rhombohedral MnLiF₄ [R3] by r2SCAN+U => maximum magnetic moment on an individual atom 3.21 μB, μ_0M_s 0.00 T, magnetic energy difference ΔE = E_other − E_FM (lowest-energy other order) -3 meV per magnetic atom
orthorhombic Li₂BC₃N₃ [Pmmn] by DFT-r2SCAN => formation energy from the elements -0.2 eV per atom